{"formula": "AlAs3In2", "sg": "I-4m2, no. 119", "case": "(1 0 0) facet, 4.2 Å film", "xc": "DFT (PBEsol)", "electron affinity [eV]": 3.69}
{"formula": "Bi4Sb2Te9", "sg": "C2/m, no. 12", "case": "2D slab, 1 layer", "xc": "r²SCAN+D3(BJ)", "electron affinity [eV]": 4.28}
{"formula": "t-zirconia", "case": "(1 0 0) facet, 10.8 Å film", "xc": "DFT (PBEsol)", "electron affinity [eV]": 2.36, "experiment": "ZrO2 (phase not stated): electron affinity 2.5 eV"}
{"formula": "HfSn3Se2S6", "case": "sheet", "xc": "HSE06@PBE", "electron affinity [eV]": 5.55}
{"formula": "Pb2SeS", "case": "sheet", "xc": "DFT (PBEsol)", "electron affinity [eV]": 3.14}
{"formula": "LiGaS2 (lithium thiogallate)", "sg": "I-42d, no. 122", "case": "(1 1 0) facet, 10.0 Å film", "xc": "HSE06@PBE", "electron affinity [eV]": 3.26}
{"formula": "Cd3S2Se", "sg": "P3m1", "case": "(11-20) surface, 6.4 Å film", "xc": "revPBE", "electron affinity [eV]": 3.88}
{"formula": "Al2GaInP4", "sg": "R3m, no. 160", "case": "(11-20) facet, 5.9 Å film", "xc": "DFT (PBEsol)", "electron affinity [eV]": 5.04}
{"formula": "rutile-type calcium bromide", "sg": "P4_2/mnm, no. 136", "case": "(0 0 1) facet, 4.4 Å film", "xc": "r2SCAN meta-GGA", "electron affinity [eV]": 2.22}
{"formula": "CuILuN", "sg": "P3m1, no. 156", "case": "(11-20) facet, 3.7 Å film", "xc": "HSEsol", "electron affinity [eV]": 2.21}
{"formula": "AlN (aluminum nitride)", "sg": "F-43m, no. 216", "case": "(1 1 0) facet, 9.3 Å film", "xc": "PBE+D3", "electron affinity [eV]": 3.04, "experiment": "AlN (wurtzite, P63mc): electron affinity 1.9 eV (298 K)"}
{"formula": "SiO2 (silica)", "case": "film with its surfaces parallel to the (110) planes, about 11 Å thick", "xc": "DFT (PBEsol)", "electron affinity [eV]": 4.41}
{"formula": "AlGa2NP2", "sg": "Imm2, no. 44", "case": "(1 0 0) facet, 5.5 Å film", "xc": "revPBE", "electron affinity [eV]": 4.60}
{"formula": "Bi2Te3 (bismuth telluride)", "case": "2D slab", "xc": "DFT (PBE)", "electron affinity [eV]": 4.50}
{"formula": "S3SeTeZn5", "sg": "Imm2, no. 44", "case": "(1 0 0) facet, 3.9 Å film", "xc": "HSE06 hybrid DFT", "electron affinity [eV]": 2.80}
{"formula": "SSb4Se2Te3", "sg": "Cm, no. 8", "case": "2D slab, 3 layers", "xc": "PBE+D3(BJ)", "remark": "doubtful", "electron affinity [eV]": 4.85}
{"formula": "orthorhombic perovskite strontium zirconate", "sg": "Pnma, no. 62", "case": "(1 0 0) facet, 8.7 Å film", "xc": "TPSS", "electron affinity [eV]": 2.09}
{"formula": "rhombohedral molybdenum disulfide", "case": "2D slab, 3 layers", "xc": "DFT-LDA", "remark": "doubtful", "electron affinity [eV]": 4.45, "experiment": "MoS2 (P63/mmc): electron affinity 4 eV"}
{"formula": "As2Ga3Sb", "sg": "Imm2, no. 44", "case": "(0 1 0) facet, 6.3 Å film", "xc": "HSE06+D3(BJ)", "electron affinity [eV]": 4.33}
{"formula": "In5P2Sb3", "sg": "Imm2, no. 44", "case": "(1 0 0) facet, 6.6 Å film", "xc": "r2SCAN meta-GGA", "electron affinity [eV]": 4.42}
{"formula": "AlN2Sc", "sg": "P3m1, no. 156", "case": "(11-20) facet, 5.0 Å film", "xc": "revPBE", "electron affinity [eV]": 2.35}
{"formula": "ilmenite-type cadmium metastannate", "case": "(11-20) facet, 8.2 Å film", "xc": "DFT (PBEsol)", "electron affinity [eV]": 5.65}
{"formula": "Ge5MgO6", "case": "2D slab", "xc": "HSE06 hybrid DFT", "remark": "doubtful", "electron affinity [eV]": 2.80}
{"formula": "LiAlF4 (lithium tetrafluoroaluminate)", "case": "film with its surfaces parallel to the (110) planes, about 9 Å thick, with Br for the outermost F", "xc": "DFT (PBEsol)", "electron affinity [eV]": 2.82}
{"formula": "TiCl3 (titanium trichloride)", "case": "2D slab", "xc": "AM05", "electron affinity [eV]": 5.04}
{"formula": "Ga3AlN4", "sg": "C2/m", "case": "(010) surface, 7.5 Å film", "xc": "r²SCAN+D4", "electron affinity [eV]": 4.73}
{"formula": "γ-stannous fluoride", "sg": "P4_12_12, no. 92", "case": "(0 0 1) facet, 6.1 Å film", "xc": "DFT-LDA", "electron affinity [eV]": 3.13}
{"formula": "Ge2S5Sc2", "sg": "P-3m1, no. 164", "case": "2D slab, 2 layers", "xc": "r²SCAN+rVV10", "electron affinity [eV]": 5.02}
{"formula": "KS2Sb", "sg": "C2/c, no. 15", "case": "(0 0 1) facet, 11.9 Å film", "xc": "PBE+D3(BJ)", "electron affinity [eV]": 3.41}
{"formula": "CuAsS", "case": "(001) film, about 11 Å thick, with Li for the outermost As", "xc": "PBE+D4", "electron affinity [eV]": 4.38}
{"formula": "Ge2SSe", "sg": "P2_1/m, no. 11", "case": "2D slab, 2 layers", "xc": "rev-vdW-DF2", "electron affinity [eV]": 3.67}
{"formula": "Al2GaP3", "case": "film with its surfaces parallel to the (010) planes, about 12 Å thick ({110} on the underlying cubic axes), with Sb for the outermost P", "xc": "RPBE+D3", "electron affinity [eV]": 3.94}